Calculated properties

Calculations on the (1 1 0) facet of La-Y-Pd-Cu compound LaYPdCu [F-43m, cubic] (film thickness 10.0 Å) with HSEsol+SOC (remark: doubtful: it includes the strain energy of another functional's geometry) yield a surface energy of 0.9 J/m2.

With MACE-MPA-0 (machine-learned potential), we obtain for the (1 1 0) facet of Ta-Nb-W compound Ta4NbW [P4/mmm, tetragonal] (film thickness 9.2 Å) a surface energy of 2.3 J/m2.

Calculations on the (0 0 1) facet of Fe-Ir compound Fe2Ir [Cmcm, orthorhombic] (film thickness 10.1 Å) with HSE06 (remark: not the ground state; doubtful: it includes the strain energy of another functional's geometry) yield a surface energy of 1.1 J/m2.

Calculations on the (1 0 0) facet of Ag-Cu compound Ag4Cu [P4/nmm, tetragonal] (film thickness 4.3 Å) with PBEsol (remark: doubtful: the cell's symmetry or starting geometry may have kept it from a lower structure) yield a surface energy of 1.3 J/m2.